Simulation summary

r²SCAN+rVV10 gives (Mg, La) co-substituted perovskite SrZrO₃ (1 Mg on Zr sites and 2 La on Sr sites per 8 formula units) (lowest-energy configuration found, zero stress, space group P1, pseudocubic axes with a ≤ b ≤ c) (remark: not checked against measurements; includes local shifts around the defects) an avg. Zr polar shift ∥ a of 0.000 Å, an average polar displacement of Zr along b of 0.009 Å and an average polar shift of Zr in the c direction of 0.009 Å.
rev-vdW-DF2//r²SCAN+rVV10 gives the reaction Mg(OCH3)2* → Mg vacancy + Mg(OCH3)2(g) at a top Mg atom (originally bonded to 5 F) on MgF₂(110) surface (surface unit cell of 1.58 nm²) (remark: not checked against measurements; a state may be metastable) an energy required for desorption of the etch product of 5.47 eV.
DFT-r2SCAN predicts that I on C's site in 3C-SiC (F-43m) (charge +1) has an I off-site displacement Δr of 0.00 Å.
binary-encounter-Bethe (BEB) theory on Hartree-Fock orbitals with an ωB97M-V threshold predicts that gaseous Al(AsH3) (name: (arsine)aluminium) (remark: this method missed its lab check) has a peak total electron-impact ionisation cross-section of 11.0 Å².
DFT-r2SCAN gives an In atom (bonded to 6 O; 3.34 Å from the defect) at interstitial H (charge -1; as H on metal; nearest metals In at 1.7 Å, Zn at 1.8 Å, In at 2.1 Å, In at 3.3 Å and In at 3.4 Å) in amorphous InZnO_x (In/Zn = 2/1) (remark: such values missed their lab check, which had only other elements; a learned potential made the glass; usually not the lowest form at this charge) an indium-115 quadrupolar coupling C_Q of 161 MHz and an EFG asymmetry parameter η of 0.83.
harmonic transition-state theory on r²SCAN+rVV10//rev-vdW-DF2 gives Ni₂Al₃(101̄1), Al-terminated: cyclo[CCCHCHCH]* → CHCHCHCC* (remark: the same calculation in rev-vdW-DF2 missed its lab check on barriers) a log10 of the forward rate coefficient in s⁻¹ at 200 °C of -9.0, a log10 of the forward rate coefficient in s⁻¹ at 300 °C of -5.1, a log10 of the forward rate coefficient in s⁻¹ at 400 °C of -2.4 and a log10 of the reverse rate coefficient in s⁻¹ at 300 °C of -0.5.
DFT-HSE06 gives vanadium on the Ti site in cubic perovskite strontium titanium oxide (remark: this method missed its lab check on levels) a zero-phonon energy for hole capture at a centre of charge 0 of 1.73 eV, a reorganization energy for hole capture by the q = 0 defect of 0.99 eV, a mean phonon energy ħω for hole capture at q = 0 of 84 meV, a lower bound on the electron–phonon coupling strength (Huang–Rhys S) for hole capture at defect charge 0 of 11.7, a classical activation energy for non-radiative capture of a hole by the defect with charge 0 of 0.14 eV and a luminescence peak if a centre of charge 0 captures a hole radiatively of 0.75 eV.
DFT-r2SCAN gives Se_As substitutional defect at a 30° Shockley partial with As core in cubic gallium(III) arsenide (F4̄3m) (Burgers vector 1/6⟨112⟩, line along ⟨110⟩, glide plane (111), core structure: glide set, with its core atoms paired along the line, one defect per 16.0 Å of line) (remark: this method missed its lab check in Si; includes the potential of a charged line, which depends on the cell) an Eb to the dislocation (Eb > 0 attractive), EF at midgap, q_core = -1, q_bulk = +1 of 0.70 eV and a binding energy to the dislocation in charge state +1 (positive = attractive) of -0.03 eV.